DFT results

At the r²SCAN, harmonic level, AgCdI3 (Cc) (element: Ag) shows a r2SCAN rms vibrational amplitude of Ag per Cartesian direction at 298 K of 0.252 Å.